Computed values

With r2SCAN+rVV10, we obtain for CaGa5 [P6/mmm, No. 191] a bulk modulus of 57 GPa, a shear modulus of 7 GPa and a Young's modulus of 19 GPa.